Computed values

optB86b-vdW on r2SCAN geometries gives Ca substituting for Nb in niobium trialuminide (I4/mmm, no. 139) (element-rich limits at μi = μi(pure element) or where a vacancy formation energy reaches zero, other compounds neglected) (remark: not checked against measurements) a solution energy (Nb-rich, Ca from bulk Ca) of 2.20 eV and a solution energy (Al-rich, Ca from bulk Ca) of 0.52 eV.
RPBE on rescaled r2SCAN geometries gives vacancy-trapped phosphorus in aluminum (Fm-3m, no. 225) (P coordinated by 12 Al, vacancy formation energy included, P from PH3 releasing H2) (remark: not checked against measurements) a solution energy (without zero-point energy) of 0.76 eV and a solution energy (with zero-point energy from r2SCAN) of 0.54 eV.
r2SCAN meta-GGA predicts that Ta on Si's site in IrSi (Pnma) (remark: not checked against measurements) has a solution energy (against bulk Ta and bulk Si) of 1.19 eV.
r2SCAN+rVV10 on r2SCAN geometries predicts that a single Rb impurity in porous organosilicate glass (SiCOH) with methyl groups numbering two-thirds of the Si atoms (charge state 0, averaged over the lowest-energy site in each cell) (remark: not checked against measurements; the glass is a bond-switching model; charge or spin leaves the guest in some cells) has a solution energy (against bulk Rb) of 0.15 eV and a solution energy (against a free Rb atom) of -0.68 eV.
rev-vdW-DF2 on r2SCAN+rVV10 geometries predicts that one N2 molecule in amorphous phase of Y2O3 (lowest-energy interstitial site of one cell, centre 1.99 Å from the nearest pristine host atom, shortest contact with the host N···Y 2.56 Å) (remark: not checked against measurements; a learned potential made the glass; bonds of the glass change) has a solution energy (from the free gas, negative if bound) of 0.19 eV.
RPBE on rescaled r2SCAN geometries gives the bound Ar–vacancy pair, with the vacancy on the Ti site, in titanium trialuminide (I4/mmm, no. 139) (12-fold Al-coordinated Ar, E_f(V_Ti) included, relative to Ar(g) and removed Ti in its elemental phase) (remark: not checked against measurements) a solution energy (without zero-point energy) of 7.37 eV and a solution energy (with zero-point energy from r2SCAN) of 7.41 eV.
r2SCAN+rVV10 on r2SCAN geometries gives an extra nickel atom in fluorosilicate glass (SiOF) with F content of 7% (charge state +2, EF at midgap, averaged over the lowest-energy site of each cell) (remark: not checked against measurements; the glass is a bond-switching model) a solution energy (against bulk Ni) of 4.22 eV and a solution energy (against a free Ni atom) of -0.63 eV.
PBEsol on r2SCAN geometries gives an extra V atom in amorphous W2C (relaxed from the largest voids, mean over sites) (remark: not checked against measurements; a learned potential made the glass; the glass settled further at some sites) a solution energy (against bulk V) of -0.55 eV.
r2SCAN meta-GGA gives a single interstitial Co atom in a-SrTiO3 (charge state +3, EF at midgap, averaged over the lowest-energy site of each cell) (remark: not checked against measurements; a learned potential made the glass) a solution energy (against bulk Co) of 0.86 eV and a solution energy (against a free Co atom) of -3.77 eV.
r2SCAN+rVV10 on rescaled r2SCAN geometries gives Br trapped at a vacancy of Ta in Ta2N (P-31m) (Br next to 7 Ta and 4 N, including the vacancy's formation, Br taken from Br2 gas, removed Ta referred to the pure element) (remark: not checked against measurements) a solution energy (without zero-point energy) of 4.13 eV and a solution energy (with zero-point energy from r2SCAN) of 4.16 eV.
RPBE on r2SCAN geometries predicts that V on Si's site in Ni2Si (Pnma) (rich limits set by the pure elements or spontaneous vacancies, ignoring other compounds) (remark: not checked against measurements) has a solution energy (Ni-rich, V from bulk V) of -0.09 eV and a solution energy (Si-rich, V from bulk V) of 1.45 eV.
r2SCAN meta-GGA gives Nb substituting for Ru in ruthenium monosilicide (Pm-3m, no. 221) (element-rich limits at μi = μi(pure element) or where a vacancy formation energy reaches zero, other compounds neglected) (remark: not checked against measurements; may not be converged with the cell's size) a solution energy (Ru-rich, Nb from bulk Nb) of 0.50 eV and a solution energy (Si-rich, Nb from bulk Nb) of 0.23 eV.
r2SCAN meta-GGA predicts that Mg substituting for W in tungsten mononitride (Pm-3m, no. 221) (remark: not checked against measurements) has a solution energy (against bulk Mg and bulk W) of 1.12 eV.
RPBE on r2SCAN geometries predicts that Os substituting for Ti in titanium disilicide (Fddd, no. 70) (remark: not checked against measurements) has a solution energy (against bulk Os and bulk Ti) of 0.76 eV.
RPBE on r2SCAN geometries predicts that a vanadium interstitial in ditungsten carbide (P-31m, no. 162) (remark: not checked against measurements) has a solution energy (against bulk V) of 3.97 eV.
PBEsol on r2SCAN geometries predicts that a Pt interstitial in niobium monocarbide (Fm-3m, no. 225) (remark: not checked against measurements; the ideal crystal is unstable in this method; it pushes an atom of C off its site) has a solution energy (against bulk Pt) of 7.18 eV.